Computed values

r2SCAN+rVV10 run on film of Cu2CdGeSe4(001) (I-42m) on Si3Ge(110) (P-4m2) [diamond structure (100)] finished: shortest interfacial contact distance = 2.29 angstrom, interface dipole barrier = -0.17 eV
r2SCAN+rVV10 run on film of HfH2(101) (I4/mmm) on LaInO3(110) (Pnma) finished: shortest interfacial contact distance = 1.93 angstrom, interface dipole barrier = 1.14 eV
r2SCAN+rVV10 run on film of Ir3Si(001) (I4/mcm) on SrN2O6(100) (Pa-3) finished: shortest interfacial contact distance = 1.62 angstrom, interface dipole barrier = -0.25 eV
r2SCAN+rVV10 run on film of AlB2(10-12) (P6/mmm) on GaSb(110) (F-43m) finished: shortest interfacial contact distance = 2.25 angstrom, interface dipole barrier = 0.85 eV